DFT results

With LDA, we obtain for wurtzite lithium chloride a 58.4 nm reflectivity calculated with time-dependent DFT of 5.4 %, a 30.4 nm reflectivity calculated with time-dependent DFT of 0.16 %, a TDDFT absorption depth at 58.4 nm of 15.2 nm and a TDDFT absorption depth at 30.4 nm of 592.3 nm.